crystal; system; method; remark; activation energy from the local Arrhenius slope for gaseous product desorption at 250 °C [eV]; log10 of the desorption rate constant of the gaseous product in s⁻¹ at 250 °C
a-HfO2 with a surface OH coverage of 6.7 per nm²; "reaction [C4H9S]* + HfCpCl3 → Cl* + [C4H9S]Hf(C5H5)Cl2 (HfCpCl3 = trichloro(cyclopentadienyl)hafnium) at a full inhibitor layer of butanethiol (bound by BuSH + OH* → C4H9S* + H2O; 3.3 per nm²), 1.19 nm² supercell, gas pressure 10 Pa"; transition-state theory on optB88-vdW//r2SCAN+rVV10; "not checked against measurements; in the adsorbed product the ligand only bridges to the surface; one patch of a glass that a learned potential made; with estimated vibrations"; 0.97; 10.5